Calculated properties

monoclinic Na₃Pa₂NpSe₆ (C2/m, No. 12) / r²SCAN+rVV10 / average Bader charge of Na 0.86 e / average Bader charge of Pa 1.77 e / average Bader charge of Np 1.75 e / average Bader charge of Se -1.31 e
orthorhombic BaAg₂In₁₀ (Fmmm, No. 69) / DFT (r2SCAN) / average Bader charge of Ba 1.25 e / average Bader charge of Ag -0.35 e / average Bader charge of In -0.05 e
Ru4PdAl5 (P4/mmm) / DFT (r2SCAN) / average Bader charge of Ru -2.18 e / average Bader charge of Pd -1.46 e / average Bader charge of Al 2.04 e
monoclinic copper antimony disulfide (Cc, No. 9) / DFT (r2SCAN) / average Bader charge of Cu 0.52 e / average Bader charge of Sb 1.16 e / average Bader charge of S -0.84 e
monoclinic La₆SnSb₅ (C2/m, No. 12) / r²SCAN+rVV10 / average Bader charge of La 1.56 e / average Bader charge of Sn -1.51 e / average Bader charge of Sb -1.57 e
trigonal PtSeS (P3m1, No. 156) / r²SCAN+rVV10 / average Bader charge of Pt 0.34 e / average Bader charge of Se -0.01 e / average Bader charge of S -0.33 e
monoclinic BaInF₅ (P2₁/c, No. 14) / DFT (r2SCAN) / average Bader charge of Ba 1.76 e / average Bader charge of In 2.19 e / average Bader charge of F -0.79 e
orthorhombic AgAl (Pmmn, No. 59) / DFT (r2SCAN) / average Bader charge of Ag -0.79 e / average Bader charge of Al 0.79 e
orthorhombic Li₄CeO₄ (Cmcm, No. 63) / DFT (r2SCAN) / average Bader charge of Li 0.88 e / average Bader charge of Ce 2.25 e / average Bader charge of O -1.44 e
monoclinic Cs₃MoSe₃ (C2/m, No. 12) / r²SCAN+rVV10 / average Bader charge of Cs 0.78 e / average Bader charge of Mo 0.92 e / average Bader charge of Se -1.08 e
orthorhombic Mg₂Au₅Ge (Cmmm, No. 65) / DFT (r2SCAN) / average Bader charge of Mg 1.65 e / average Bader charge of Au -0.68 e / average Bader charge of Ge 0.11 e
orthorhombic TiTaCr (Imma, No. 74) / DFT (r2SCAN) / average Bader charge of Ti 1.19 e / average Bader charge of Ta -0.58 e / average Bader charge of Cr -0.61 e